formula & system & functional & IP [eV] \\
\hline
SnTeS$_4$ & tantalum atom occupying a tin lattice site (Ta$_{Sn}$) in a sheet, 1/12 substitution & GGA-PBEsol & 5.44 \\